Task: estimate the PBEsol on HSE06 geometries result for Ga on Zn's site next to a vacancy of Zn in InGaZnO4 (P2/m) (Ga and Zn ordered in rows, charge 0, spin 1/2, about Cs symmetry, nucleus: In with 6 O at 2.12 to 2.22 Å, 2.22 Å from the atom with the most spin) (remark: this charge is never the stable one; the isotropic part lacks core polarization).
Answer: isotropic hyperfine coupling constant a_iso for ¹¹⁵In -121 MHz and axial hyperfine parameter b for indium-115 (with A∥ = a + 2b) 0.06 MHz